Relaxed structures from a DFT study of Co substituting for Al at the coincidence interface of NiAl(110) with Si-terminated 3C-SiC(111)

They can include metastable forms and reference structures, such as a clean host or a free molecule. Learned potentials proposed many of the starting structures, and made any amorphous part.

A periodic cell (Al59C56CoNi60Si56, net moment 2 μB), relaxed in r2SCAN with the first 48 atoms held:
232
Lattice="0 8.0993 0 -14.3177 0 0 -0.8607 0.5559 22.5271" pbc="T T T"
Ni -14.124 4.299 0.047
Ni -2.781 4.528 0.047
Al -9.763 6.338 0.011
Al -7.002 6.496 0.005
Ni -11.021 0.296 0.065
Ni -5.818 0.423 0.099
Ni -11.247 4.211 0.06
Ni -5.642 4.622 0.052
Ni -8.423 0.362 0.175
Si -0.983 2.911 19.941
Si -4.018 3.498 19.939
Si -2.995 0.574 19.981
Si -6.059 1.154 20.046
Si -12.248 2.318 19.992
Si -7.07 4.089 19.998
Si -10.185 4.643 19.998
Si -13.252 5.197 19.985
Si -1.98 5.768 19.963
Si -5.034 6.35 19.972
Si -8.126 6.944 19.963
Si -11.228 7.547 19.997
Si -14.271 8.115 19.969
Si -9.154 1.729 20.083
C -5.705 2.917 20.533
C -12.92 6.954 20.512
C -13.958 1.771 20.632
C -2.678 2.324 20.575
C -11.867 4.051 20.627
C -14.94 4.632 20.563
C -3.672 5.217 20.558
C -6.752 5.821 20.614
C -9.829 6.373 20.64
C -1.64 7.537 20.566
C -7.776 0.564 20.729
C -10.888 1.192 20.685
C -8.787 3.513 20.653
C -4.682 8.102 20.661
Ni -14.864 0.825 22.399
Ni -3.714 1.017 22.411
Al -13.605 2.851 22.443
Al -10.721 2.905 22.385
Al -2.242 3.004 22.447
Ni -9.293 4.966 22.406
Al -13.447 6.874 22.447
Al -7.948 3.015 22.503
Al -5.167 3.062 22.468
Al -2.092 6.977 22.46
Al -5.022 7.127 22.519
Al -1.285 0.362 1.845
Al -12.694 0.314 1.909
Al -4.182 0.407 1.95
Ni -14.185 2.352 1.927
Ni -5.648 2.434 1.944
Ni -2.782 2.414 1.89
Ni -14.108 6.404 1.869
Ni -11.242 6.38 1.935
Ni -2.7 6.453 1.939
Ni -11.272 2.313 1.973
Ni -8.468 2.367 1.981
Al -12.704 4.358 1.98
Al -9.84 4.369 1.991
Al -7.048 4.425 1.997
Al -4.184 4.445 1.994
Al -1.286 4.405 1.96
Ni -8.423 6.439 2.033
Ni -5.601 6.49 2.029
Al -9.846 0.329 2.096
Al -7.039 0.381 2.116
Ni -2.707 0.318 3.915
Ni -14.173 0.351 3.888
Al -1.25 6.42 3.947
Ni -11.324 0.35 4.016
Ni -5.572 0.322 4.036
Al -12.748 2.35 3.981
Al -4.157 2.364 4.003
Al -1.313 2.353 3.958
Ni -14.163 4.375 3.974
Ni -11.304 4.363 3.996
Ni -8.451 4.385 4.018
Ni -5.596 4.406 4.001
Ni -2.717 4.402 3.985
Al -12.729 6.408 3.982
Al -4.14 6.42 3.998
Ni -8.454 0.335 4.122
Al -9.874 2.361 4.051
Al -7.013 2.372 4.056
Al -9.892 6.398 4.056
Al -7.027 6.408 4.068
Al -1.272 0.321 5.949
Al -12.777 0.322 5.993
Al -4.11 0.317 6
Ni -11.351 2.348 6.047
Ni -14.193 2.361 6.003
Al -4.161 4.35 6.004
Al -12.748 4.375 6.018
Al -1.278 4.363 5.972
Ni -14.169 6.382 6.025
Ni -5.568 6.386 6.046
Ni -2.689 6.371 5.992
Al -9.927 0.321 6.078
Al -6.989 0.319 6.078
Ni -8.448 2.317 6.1
Ni -5.559 2.316 6.098
Ni -2.709 2.352 6.069
Al -9.887 4.372 6.057
Al -7.019 4.354 6.062
Ni -11.346 6.4 6.093
Ni -8.465 6.414 6.097
Ni -2.66 0.222 7.981
Ni -14.206 0.327 7.989
Ni -5.496 0.264 8.048
Ni -14.215 4.341 8.005
Ni -2.698 4.376 7.959
Al -4.098 6.354 8.021
Ni -11.398 0.342 8.064
Ni -8.452 0.313 8.052
Al -12.828 2.322 8.074
Al -9.927 2.34 8.08
Al -6.983 2.316 8.142
Al -4.098 2.298 8.143
Al -1.33 2.314 8.1
Ni -8.458 4.344 8.11
Ni -5.547 4.332 8.078
Ni -11.369 4.362 8.068
Al -12.785 6.415 8.127
Al -9.915 6.393 8.114
Al -6.992 6.37 8.078
Al -1.241 6.367 8.05
Al -4.054 0.251 10.043
Al -1.242 0.269 10.035
Ni -11.484 2.356 10.029
Al -4.105 4.323 10.018
Al -1.33 4.317 10.02
Al -12.785 4.355 10.031
Ni -2.61 6.292 10.043
Ni -5.445 6.364 10.022
Al -9.955 0.321 10.063
Al -6.98 0.277 10.062
Ni -8.565 2.243 10.085
Al -9.924 4.379 10.058
Al -7.012 4.373 10.062
Ni -8.4 6.477 10.072
Co -12.882 0.347 10.179
Ni -5.523 2.204 10.229
Ni -14.316 2.376 10.158
Ni -14.142 6.314 10.238
Ni -11.364 6.503 10.15
Ni -2.748 2.266 10.833
Si -12.205 2.29 12.308
Si -2.044 5.801 12.329
Si -5.121 6.343 12.332
Si -6.077 1.17 12.423
Si -9.134 1.745 12.372
Si -0.932 2.867 12.394
Si -13.292 5.243 12.421
Si -8.162 6.896 12.38
Si -11.211 7.458 12.399
Si -14.214 8.063 12.377
Si -3.015 0.548 12.481
Si -4.087 3.44 12.485
Si -7.143 4.038 12.497
Si -10.201 4.635 12.491
C -7.786 0.561 13.036
C -10.844 1.134 13.012
C -13.903 1.715 13.036
C -2.669 2.309 13.048
C -11.919 4.042 13.04
C -0.673 4.628 13.022
C -3.732 5.206 13.024
C -1.633 7.514 13.035
C -4.729 8.08 13.041
C -5.769 2.885 13.118
C -8.836 3.461 13.111
C -6.786 5.786 13.087
C -9.841 6.362 13.113
C -12.896 6.935 13.109
Si -7.793 0.57 14.944
Si -10.855 1.148 14.928
Si -13.922 1.727 14.934
Si -11.9 4.042 14.944
Si -0.651 4.623 14.926
Si -3.718 5.204 14.928
Si -1.648 7.51 14.935
Si -4.73 8.085 14.942
Si -2.681 2.309 14.958
Si -5.762 2.884 14.998
Si -8.827 3.462 14.989
Si -6.778 5.786 14.961
Si -9.838 6.364 14.979
Si -12.9 6.935 14.976
C -1.314 1.157 15.55
C -2.346 4.054 15.546
C -12.555 0.583 15.574
C -4.383 1.727 15.573
C -7.46 2.305 15.611
C -10.531 2.887 15.589
C -13.599 3.47 15.556
C -5.409 4.635 15.58
C -8.473 5.209 15.6
C -11.538 5.781 15.592
C -14.608 6.36 15.565
C -3.355 6.942 15.551
C -6.426 7.527 15.579
C -9.491 8.111 15.588
Si -1.32 1.159 17.445
Si -13.594 3.477 17.45
Si -2.34 4.059 17.438
Si -12.565 0.584 17.465
Si -4.385 1.732 17.473
Si -7.451 2.31 17.51
Si -10.523 2.89 17.492
Si -5.402 4.635 17.465
Si -8.469 5.205 17.48
Si -11.541 5.781 17.479
Si -14.606 6.364 17.459
Si -3.353 6.945 17.45
Si -6.421 7.53 17.469
Si -9.495 8.115 17.481
C -3.017 0.586 18.081
C -6.085 1.153 18.127
C -12.231 2.323 18.102
C -0.978 2.902 18.054
C -4.03 3.482 18.052
C -7.103 4.063 18.101
C -10.168 4.633 18.108
C -13.238 5.205 18.078
C -1.988 5.797 18.061
C -5.055 6.383 18.08
C -8.127 6.959 18.092
C -11.188 7.534 18.103
C -14.271 8.121 18.07
C -9.154 1.742 18.16

A periodic cell (Al59C56CoNi60Si56, net moment 2.3 μB), relaxed in r2SCAN with the first 48 atoms held:
232
Lattice="0 8.0993 0 -14.3177 0 0 -0.8607 0.5559 22.5271" pbc="T T T"
Ni -14.124 4.299 0.047
Ni -2.781 4.528 0.047
Al -9.763 6.338 0.011
Al -7.002 6.496 0.005
Ni -11.021 0.296 0.065
Ni -5.818 0.423 0.099
Ni -11.247 4.211 0.06
Ni -5.642 4.622 0.052
Ni -8.423 0.362 0.175
Si -0.983 2.911 19.941
Si -4.018 3.498 19.939
Si -2.995 0.574 19.981
Si -6.059 1.154 20.046
Si -12.248 2.318 19.992
Si -7.07 4.089 19.998
Si -10.185 4.643 19.998
Si -13.252 5.197 19.985
Si -1.98 5.768 19.963
Si -5.034 6.35 19.972
Si -8.126 6.944 19.963
Si -11.228 7.547 19.997
Si -14.271 8.115 19.969
Si -9.154 1.729 20.083
C -5.705 2.917 20.533
C -12.92 6.954 20.512
C -13.958 1.771 20.632
C -2.678 2.324 20.575
C -11.867 4.051 20.627
C -14.94 4.632 20.563
C -3.672 5.217 20.558
C -6.752 5.821 20.614
C -9.829 6.373 20.64
C -1.64 7.537 20.566
C -7.776 0.564 20.729
C -10.888 1.192 20.685
C -8.787 3.513 20.653
C -4.682 8.102 20.661
Ni -14.864 0.825 22.399
Ni -3.714 1.017 22.411
Al -13.605 2.851 22.443
Al -10.721 2.905 22.385
Al -2.242 3.004 22.447
Ni -9.293 4.966 22.406
Al -13.447 6.874 22.447
Al -7.948 3.015 22.503
Al -5.167 3.062 22.468
Al -2.092 6.977 22.46
Al -5.022 7.127 22.519
Al -1.282 0.368 1.845
Al -12.694 0.322 1.909
Al -4.18 0.413 1.948
Ni -14.185 2.362 1.928
Ni -5.644 2.442 1.942
Ni -2.781 2.418 1.889
Ni -14.108 6.413 1.867
Ni -11.242 6.387 1.935
Ni -2.699 6.46 1.939
Ni -11.27 2.321 1.974
Ni -8.465 2.376 1.976
Al -12.705 4.367 1.98
Al -9.837 4.378 1.989
Al -7.043 4.433 1.997
Al -1.285 4.413 1.962
Al -4.179 4.453 1.995
Ni -8.419 6.448 2.036
Ni -5.597 6.495 2.029
Al -9.843 0.338 2.093
Al -7.034 0.39 2.112
Ni -2.706 0.336 3.911
Ni -14.171 0.372 3.889
Al -1.248 6.437 3.949
Ni -5.565 0.338 4.031
Ni -11.322 0.368 4.014
Al -12.744 2.367 3.977
Al -9.863 2.378 4.041
Al -4.155 2.383 4.004
Al -1.314 2.371 3.958
Ni -14.163 4.388 3.978
Ni -11.299 4.381 3.994
Ni -8.44 4.407 4.016
Ni -5.588 4.425 4.004
Ni -2.714 4.421 3.993
Al -12.728 6.425 3.98
Al -4.134 6.438 4.002
Ni -8.44 0.352 4.111
Al -7.004 2.391 4.052
Al -9.886 6.417 4.051
Al -7.017 6.426 4.067
Al -1.272 0.347 5.948
Al -12.771 0.347 5.997
Al -4.112 0.344 6
Ni -14.19 2.384 5.994
Ni -11.327 2.371 6.029
Al -12.74 4.403 6.01
Al -4.155 4.38 6.013
Al -1.272 4.392 5.981
Ni -14.166 6.406 6.027
Ni -5.564 6.411 6.05
Ni -2.682 6.4 6.002
Al -9.9 0.347 6.059
Al -6.982 0.345 6.074
Ni -8.436 2.348 6.085
Ni -5.555 2.349 6.1
Ni -2.712 2.385 6.068
Al -9.876 4.397 6.051
Al -7.013 4.38 6.066
Ni -11.332 6.43 6.077
Ni -8.454 6.431 6.092
Ni -8.445 0.342 8.041
Ni -2.67 0.255 7.972
Ni -14.205 0.397 8.01
Ni -11.338 0.39 8.032
Al -12.791 2.386 8.028
Ni -14.195 4.382 8.017
Ni -11.358 4.402 8.039
Ni -2.688 4.417 7.971
Al -4.097 6.386 8.03
Ni -5.508 0.293 8.054
Al -6.986 2.346 8.146
Al -4.1 2.332 8.148
Al -9.905 2.402 8.088
Al -1.33 2.362 8.083
Ni -8.45 4.383 8.102
Ni -5.551 4.366 8.084
Al -9.907 6.407 8.117
Al -6.998 6.404 8.087
Al -1.223 6.415 8.066
Al -12.765 6.451 8.108
Al -4.069 0.282 10.041
Al -1.29 0.341 10.031
Al -12.762 0.38 10.02
Al -9.892 0.372 10.047
Al -12.729 4.447 10.04
Al -4.1 4.355 10.025
Al -1.302 4.371 10.029
Ni -5.452 6.39 10.028
Al -6.999 0.303 10.064
Ni -8.577 2.346 10.13
Ni -14.268 2.434 10.076
Ni -11.47 2.401 10.054
Co -9.946 4.417 10.082
Al -7.021 4.411 10.059
Ni -2.603 6.326 10.059
Ni -8.441 6.469 10.108
Ni -5.529 2.236 10.246
Ni -11.288 6.542 10.202
Ni -14.118 6.475 10.307
Ni -2.735 2.29 10.843
Si -12.197 2.297 12.319
Si -2.061 5.79 12.339
Si -5.126 6.34 12.332
Si -6.084 1.165 12.424
Si -9.143 1.745 12.384
Si -0.934 2.861 12.377
Si -10.197 4.644 12.399
Si -13.301 5.243 12.424
Si -8.163 6.895 12.393
Si -11.201 7.443 12.421
Si -14.263 8.007 12.421
Si -3.024 0.543 12.482
Si -4.095 3.436 12.485
Si -7.151 4.029 12.493
C -7.793 0.56 13.039
C -10.851 1.127 13.017
C -13.907 1.69 13.005
C -2.674 2.304 13.048
C -11.912 4.046 13.025
C -0.678 4.62 13.021
C -3.744 5.199 13.031
C -4.737 8.076 13.044
C -5.776 2.881 13.119
C -8.847 3.466 13.098
C -6.79 5.779 13.085
C -9.838 6.349 13.118
C -12.895 6.929 13.124
C -1.663 7.496 13.066
Si -7.798 0.567 14.947
Si -10.86 1.142 14.932
Si -13.925 1.716 14.921
Si -11.897 4.04 14.935
Si -0.656 4.617 14.924
Si -3.725 5.199 14.933
Si -4.736 8.081 14.945
Si -2.684 2.306 14.956
Si -5.767 2.88 14.999
Si -8.834 3.461 14.981
Si -6.782 5.78 14.963
Si -9.839 6.353 14.983
Si -12.902 6.928 14.986
Si -1.662 7.502 14.954
C -1.317 1.152 15.549
C -13.6 3.462 15.543
C -2.35 4.05 15.547
C -12.56 0.579 15.574
C -4.386 1.724 15.573
C -7.466 2.303 15.608
C -10.534 2.882 15.587
C -5.414 4.63 15.583
C -8.476 5.203 15.602
C -11.539 5.773 15.595
C -14.612 6.353 15.569
C -3.366 6.936 15.561
C -6.432 7.522 15.579
C -9.496 8.105 15.588
Si -1.322 1.157 17.445
Si -13.595 3.473 17.444
Si -2.342 4.057 17.438
Si -12.568 0.582 17.466
Si -4.387 1.73 17.473
Si -7.455 2.308 17.509
Si -10.524 2.888 17.491
Si -5.406 4.632 17.467
Si -8.471 5.201 17.482
Si -11.542 5.776 17.481
Si -14.609 6.359 17.462
Si -3.359 6.942 17.456
Si -6.425 7.528 17.47
Si -9.498 8.111 17.481
C -3.019 0.584 18.081
C -6.088 1.152 18.125
C -12.233 2.32 18.101
C -0.979 2.9 18.052
C -4.032 3.48 18.052
C -7.105 4.06 18.102
C -10.169 4.63 18.109
C -13.24 5.201 18.077
C -1.991 5.794 18.062
C -5.059 6.38 18.082
C -8.129 6.956 18.092
C -11.191 7.532 18.102
C -14.273 8.118 18.07
C -9.157 1.739 18.159

A periodic cell (Al59C56CoNi60Si56, net moment 2.1 μB), relaxed in r2SCAN with the first 48 atoms held:
232
Lattice="0 8.0993 0 -14.3177 0 0 -0.8607 0.5559 22.5271" pbc="T T T"
Ni -14.124 4.299 0.047
Ni -2.781 4.528 0.047
Al -9.763 6.338 0.011
Al -7.002 6.496 0.005
Ni -11.021 0.296 0.065
Ni -5.818 0.423 0.099
Ni -11.247 4.211 0.06
Ni -5.642 4.622 0.052
Ni -8.423 0.362 0.175
Si -0.983 2.911 19.941
Si -4.018 3.498 19.939
Si -2.995 0.574 19.981
Si -6.059 1.154 20.046
Si -12.248 2.318 19.992
Si -7.07 4.089 19.998
Si -10.185 4.643 19.998
Si -13.252 5.197 19.985
Si -1.98 5.768 19.963
Si -5.034 6.35 19.972
Si -8.126 6.944 19.963
Si -11.228 7.547 19.997
Si -14.271 8.115 19.969
Si -9.154 1.729 20.083
C -5.705 2.917 20.533
C -12.92 6.954 20.512
C -13.958 1.771 20.632
C -2.678 2.324 20.575
C -11.867 4.051 20.627
C -14.94 4.632 20.563
C -3.672 5.217 20.558
C -6.752 5.821 20.614
C -9.829 6.373 20.64
C -1.64 7.537 20.566
C -7.776 0.564 20.729
C -10.888 1.192 20.685
C -8.787 3.513 20.653
C -4.682 8.102 20.661
Ni -14.864 0.825 22.399
Ni -3.714 1.017 22.411
Al -13.605 2.851 22.443
Al -10.721 2.905 22.385
Al -2.242 3.004 22.447
Ni -9.293 4.966 22.406
Al -13.447 6.874 22.447
Al -7.948 3.015 22.503
Al -5.167 3.062 22.468
Al -2.092 6.977 22.46
Al -5.022 7.127 22.519
Al -1.28 0.377 1.845
Al -12.695 0.332 1.913
Al -4.182 0.423 1.945
Ni -14.184 2.371 1.931
Ni -2.779 2.426 1.889
Ni -5.647 2.453 1.944
Ni -14.107 6.422 1.867
Ni -11.243 6.397 1.935
Ni -2.698 6.47 1.936
Ni -11.275 2.33 1.977
Ni -8.469 2.385 1.979
Al -12.704 4.378 1.982
Al -9.842 4.387 1.992
Al -7.048 4.443 1.995
Al -1.286 4.424 1.962
Al -4.179 4.464 1.993
Ni -8.424 6.456 2.031
Ni -5.602 6.505 2.025
Al -9.847 0.351 2.096
Al -7.038 0.403 2.112
Ni -14.173 0.401 3.897
Ni -2.707 0.365 3.904
Al -1.25 6.465 3.949
Ni -11.322 0.398 4.023
Ni -5.569 0.363 4.029
Al -12.744 2.396 3.985
Al -9.865 2.407 4.049
Al -4.16 2.409 4.002
Al -1.318 2.399 3.96
Ni -14.164 4.415 3.979
Ni -11.304 4.409 4.003
Ni -8.448 4.432 4.015
Ni -2.716 4.448 3.991
Ni -5.592 4.451 3.996
Al -12.732 6.453 3.984
Al -4.134 6.466 3.993
Ni -8.449 0.378 4.114
Al -7.009 2.415 4.055
Al -9.89 6.443 4.051
Al -7.022 6.454 4.061
Al -1.285 0.388 5.95
Al -12.781 0.39 6.001
Al -4.119 0.388 5.994
Ni -14.199 2.428 5.997
Ni -11.326 2.415 6.045
Al -12.744 4.447 6.024
Al -4.157 4.424 5.998
Al -1.284 4.434 5.982
Ni -14.177 6.449 6.033
Ni -2.691 6.444 6
Ni -5.561 6.456 6.033
Al -9.897 0.395 6.066
Al -6.98 0.391 6.069
Ni -8.426 2.399 6.112
Ni -5.563 2.4 6.109
Ni -2.729 2.428 6.068
Al -9.885 4.442 6.054
Al -7.013 4.427 6.052
Ni -11.339 6.482 6.079
Ni -8.457 6.482 6.084
Ni -2.691 0.307 7.974
Ni -14.223 0.444 8.012
Ni -11.356 0.442 8.027
Ni -8.406 0.402 8.044
Ni -5.52 0.354 8.045
Al -12.802 2.439 8.03
Ni -14.23 4.422 8.016
Ni -5.53 4.438 8.03
Ni -2.721 4.459 7.976
Al -4.11 6.443 8.033
Al -9.892 2.429 8.103
Al -1.351 2.405 8.076
Ni -11.341 4.449 8.093
Ni -8.458 4.457 8.068
Al -6.983 6.431 8.075
Al -12.78 6.488 8.106
Al -9.903 6.487 8.105
Al -1.247 6.459 8.074
Al -6.973 2.447 8.199
Al -4.117 2.378 8.166
Al -4.106 0.318 10.05
Al -12.784 0.426 10.016
Al -9.881 0.392 10.05
Al -1.314 0.376 10.03
Ni -11.483 2.426 10.045
Al -4.169 4.388 10.036
Al -1.347 4.404 10.027
Al -12.79 4.48 10.027
Ni -5.482 6.407 10.037
Al -6.979 0.348 10.062
Ni -14.303 2.473 10.066
Co -7.005 4.357 10.089
Al -9.85 4.472 10.065
Ni -2.641 6.359 10.072
Ni -8.37 6.515 10.06
Ni -8.53 2.343 10.156
Ni -11.328 6.605 10.159
Ni -5.56 2.302 10.329
Ni -14.145 6.534 10.305
Ni -2.752 2.31 10.84
Si -12.191 2.286 12.322
Si -2.06 5.783 12.344
Si -5.122 6.327 12.334
Si -6.077 1.15 12.441
Si -9.132 1.724 12.39
Si -0.932 2.854 12.37
Si -7.144 4.003 12.408
Si -13.291 5.228 12.431
Si -8.157 6.873 12.368
Si -11.198 7.433 12.411
Si -14.261 7.993 12.418
Si -3.02 0.534 12.479
Si -4.096 3.427 12.487
Si -10.198 4.612 12.492
C -7.786 0.538 13.038
C -10.845 1.114 13.019
C -13.905 1.679 13
C -2.671 2.296 13.045
C -0.674 4.611 13.021
C -3.741 5.188 13.032
C -4.73 8.062 13.046
C -5.777 2.871 13.115
C -8.828 3.443 13.103
C -11.917 4.029 13.051
C -6.787 5.751 13.06
C -9.833 6.339 13.117
C -12.891 6.917 13.123
C -1.661 7.489 13.068
Si -7.794 0.553 14.946
Si -10.857 1.133 14.932
Si -13.923 1.708 14.919
Si -0.653 4.61 14.925
Si -3.723 5.191 14.934
Si -6.78 5.763 14.947
Si -4.731 8.071 14.946
Si -2.682 2.298 14.954
Si -5.766 2.872 14.995
Si -8.822 3.447 14.984
Si -11.898 4.029 14.951
Si -9.834 6.347 14.982
Si -12.899 6.92 14.985
Si -1.66 7.495 14.955
C -1.315 1.146 15.548
C -13.601 3.453 15.549
C -2.348 4.043 15.546
C -12.557 0.571 15.574
C -4.384 1.716 15.57
C -7.46 2.29 15.611
C -10.528 2.873 15.589
C -5.412 4.621 15.58
C -8.471 5.193 15.598
C -11.536 5.767 15.597
C -14.61 6.346 15.569
C -3.363 6.928 15.563
C -6.428 7.507 15.573
C -9.492 8.097 15.59
Si -1.32 1.153 17.445
Si -13.595 3.467 17.447
Si -2.341 4.052 17.438
Si -12.567 0.577 17.465
Si -4.386 1.725 17.471
Si -7.452 2.301 17.51
Si -10.521 2.882 17.493
Si -5.405 4.627 17.466
Si -8.468 5.196 17.479
Si -11.54 5.772 17.482
Si -14.607 6.355 17.462
Si -3.357 6.937 17.457
Si -6.423 7.519 17.466
Si -9.495 8.106 17.482
C -3.018 0.58 18.08
C -6.086 1.145 18.124
C -12.231 2.316 18.101
C -0.979 2.896 18.054
C -4.032 3.475 18.051
C -7.103 4.055 18.102
C -10.167 4.626 18.109
C -13.238 5.197 18.077
C -1.989 5.79 18.063
C -5.058 6.375 18.082
C -8.127 6.951 18.091
C -11.189 7.528 18.103
C -14.272 8.114 18.07
C -9.154 1.735 18.16

A periodic cell (Al59C56CoNi60Si56, net moment 2.5 μB), relaxed in r2SCAN with the first 48 atoms held:
232
Lattice="0 8.0993 0 -14.3177 0 0 -0.8607 0.5559 22.5271" pbc="T T T"
Ni -14.124 4.299 0.047
Ni -2.781 4.528 0.047
Al -9.763 6.338 0.011
Al -7.002 6.496 0.005
Ni -11.021 0.296 0.065
Ni -5.818 0.423 0.099
Ni -11.247 4.211 0.06
Ni -5.642 4.622 0.052
Ni -8.423 0.362 0.175
Si -0.983 2.911 19.941
Si -4.018 3.498 19.939
Si -2.995 0.574 19.981
Si -6.059 1.154 20.046
Si -12.248 2.318 19.992
Si -7.07 4.089 19.998
Si -10.185 4.643 19.998
Si -13.252 5.197 19.985
Si -1.98 5.768 19.963
Si -5.034 6.35 19.972
Si -8.126 6.944 19.963
Si -11.228 7.547 19.997
Si -14.271 8.115 19.969
Si -9.154 1.729 20.083
C -5.705 2.917 20.533
C -12.92 6.954 20.512
C -13.958 1.771 20.632
C -2.678 2.324 20.575
C -11.867 4.051 20.627
C -14.94 4.632 20.563
C -3.672 5.217 20.558
C -6.752 5.821 20.614
C -9.829 6.373 20.64
C -1.64 7.537 20.566
C -7.776 0.564 20.729
C -10.888 1.192 20.685
C -8.787 3.513 20.653
C -4.682 8.102 20.661
Ni -14.864 0.825 22.399
Ni -3.714 1.017 22.411
Al -13.605 2.851 22.443
Al -10.721 2.905 22.385
Al -2.242 3.004 22.447
Ni -9.293 4.966 22.406
Al -13.447 6.874 22.447
Al -7.948 3.015 22.503
Al -5.167 3.062 22.468
Al -2.092 6.977 22.46
Al -5.022 7.127 22.519
Al -1.281 0.373 1.843
Al -12.691 0.325 1.908
Al -4.181 0.418 1.944
Ni -14.181 2.367 1.926
Ni -5.645 2.449 1.94
Ni -2.781 2.423 1.886
Ni -14.107 6.418 1.867
Ni -11.239 6.392 1.934
Ni -2.696 6.466 1.934
Ni -11.269 2.325 1.975
Ni -8.466 2.381 1.973
Al -12.701 4.373 1.978
Al -9.835 4.383 1.989
Al -7.043 4.439 1.999
Al -1.286 4.419 1.96
Al -4.181 4.459 1.994
Ni -8.417 6.454 2.038
Ni -5.6 6.5 2.026
Al -9.843 0.343 2.093
Al -7.034 0.396 2.112
Ni -14.165 0.385 3.885
Ni -2.705 0.353 3.903
Al -1.251 6.45 3.947
Ni -11.317 0.381 4.015
Ni -5.565 0.351 4.028
Al -12.74 2.38 3.978
Al -9.858 2.392 4.045
Al -7.007 2.403 4.049
Al -4.155 2.395 3.997
Al -1.311 2.384 3.95
Ni -14.157 4.401 3.969
Ni -11.296 4.392 3.993
Ni -8.443 4.42 4.017
Ni -5.586 4.436 4.006
Ni -2.715 4.431 3.987
Al -12.726 6.437 3.982
Al -4.132 6.45 3.993
Ni -8.443 0.36 4.109
Al -9.883 6.427 4.054
Al -7.007 6.437 4.077
Al -1.269 0.368 5.935
Al -12.774 0.364 5.994
Al -4.111 0.353 5.991
Ni -14.191 2.402 5.986
Ni -11.324 2.39 6.037
Al -12.737 4.423 6.011
Al -4.152 4.41 6.014
Al -1.273 4.404 5.967
Ni -14.171 6.423 6.029
Ni -2.669 6.42 5.99
Al -9.897 0.366 6.06
Al -6.976 0.365 6.065
Ni -8.429 2.365 6.098
Ni -5.549 2.373 6.086
Ni -2.721 2.399 6.051
Al -9.877 4.417 6.057
Al -7.009 4.397 6.06
Ni -5.545 6.432 6.063
Ni -11.334 6.454 6.08
Ni -8.449 6.453 6.097
Ni -5.495 0.319 8.037
Ni -2.679 0.276 7.951
Ni -14.218 0.415 8.005
Ni -11.354 0.417 8.029
Ni -8.418 0.362 8.041
Al -12.803 2.409 8.019
Ni -14.218 4.396 7.999
Ni -2.694 4.434 7.962
Co -4.08 6.403 8.015
Al -4.097 2.348 8.134
Al -9.898 2.402 8.088
Al -6.961 2.37 8.144
Al -1.347 2.376 8.067
Ni -11.354 4.418 8.078
Ni -8.442 4.405 8.113
Ni -5.537 4.378 8.08
Al -9.903 6.45 8.107
Al -6.958 6.418 8.078
Al -1.248 6.433 8.068
Al -12.779 6.465 8.101
Al -4.058 0.291 10.018
Al -12.787 0.403 10.014
Al -1.301 0.355 10.026
Ni -11.493 2.408 10.037
Al -4.088 4.357 10.012
Al -1.315 4.378 10.02
Al -12.794 4.459 10.02
Ni -5.399 6.392 10.019
Al -6.958 0.324 10.055
Al -9.889 0.376 10.051
Ni -8.534 2.308 10.108
Ni -14.29 2.447 10.063
Al -6.997 4.431 10.066
Al -9.906 4.45 10.061
Ni -2.623 6.319 10.072
Ni -8.383 6.524 10.057
Ni -11.337 6.59 10.164
Ni -5.498 2.259 10.255
Ni -14.146 6.505 10.307
Ni -2.734 2.288 10.846
Si -12.198 2.291 12.32
Si -2.065 5.789 12.339
Si -5.131 6.338 12.327
Si -6.083 1.161 12.43
Si -9.136 1.733 12.381
Si -0.937 2.856 12.375
Si -13.296 5.235 12.428
Si -8.168 6.886 12.375
Si -11.204 7.437 12.413
Si -14.267 7.999 12.42
Si -3.026 0.541 12.48
Si -4.1 3.431 12.482
Si -7.153 4.023 12.497
Si -10.205 4.622 12.492
C -7.791 0.55 13.039
C -10.85 1.122 13.016
C -13.91 1.684 13.003
C -2.677 2.301 13.049
C -11.924 4.034 13.049
C -0.68 4.617 13.017
C -3.747 5.194 13.028
C -4.737 8.072 13.043
C -5.778 2.876 13.121
C -8.843 3.449 13.116
C -6.793 5.775 13.083
C -9.841 6.347 13.123
C -12.897 6.923 13.123
C -1.667 7.493 13.066
Si -7.798 0.561 14.946
Si -10.861 1.139 14.931
Si -13.927 1.711 14.921
Si -11.904 4.033 14.95
Si -0.658 4.614 14.924
Si -3.727 5.195 14.932
Si -4.737 8.078 14.945
Si -2.686 2.303 14.956
Si -5.768 2.876 15.001
Si -8.832 3.452 14.994
Si -6.784 5.777 14.96
Si -9.84 6.353 14.985
Si -12.903 6.924 14.986
Si -1.664 7.498 14.954
C -1.319 1.149 15.548
C -13.606 3.457 15.549
C -2.352 4.047 15.546
C -12.561 0.575 15.574
C -4.387 1.72 15.574
C -7.464 2.296 15.614
C -10.536 2.877 15.592
C -5.416 4.627 15.582
C -8.476 5.2 15.603
C -11.541 5.771 15.598
C -14.614 6.35 15.569
C -3.368 6.932 15.561
C -6.432 7.518 15.58
C -9.496 8.103 15.59
Si -1.323 1.155 17.445
Si -13.598 3.47 17.447
Si -2.343 4.055 17.438
Si -12.569 0.579 17.465
Si -4.387 1.727 17.473
Si -7.454 2.304 17.512
Si -10.525 2.885 17.495
Si -5.407 4.63 17.467
Si -8.471 5.199 17.482
Si -11.543 5.775 17.483
Si -14.61 6.357 17.462
Si -3.36 6.94 17.456
Si -6.425 7.525 17.47
Si -9.498 8.11 17.483
C -3.02 0.582 18.081
C -6.087 1.149 18.127
C -12.234 2.318 18.102
C -0.981 2.898 18.054
C -4.033 3.478 18.052
C -7.105 4.058 18.103
C -10.17 4.628 18.11
C -13.241 5.199 18.078
C -1.991 5.793 18.062
C -5.06 6.378 18.083
C -8.13 6.955 18.093
C -11.191 7.53 18.103
C -14.273 8.116 18.07
C -9.157 1.737 18.161
